Calculations on a substitutional Co impurity at the Ga site (Co$_{Ga}$) in rhombohedral ZnInGaO$_4$ in R3m (ordered structure, neutral charge state, 2 unpaired electrons) with DFT-HSE06 yield a nearest-neighbor Co–O distance of 1.86 Å, a spring constant for stretching between cobalt and the closest oxygen atom of 8.5 eV/Å², a d(Co–O) for the 2nd–4th nearest O atoms of 1.93 Å, a radial force constant k$_r$ between Co and each of the 2nd to 4th closest neighbouring O atoms of 5.5 eV/Å², a Co–O distance (5th nearest O atom) of 1.93 Å and a bond-stretching force constant k between Co and its 5th closest O atom of 6.2 eV/Å².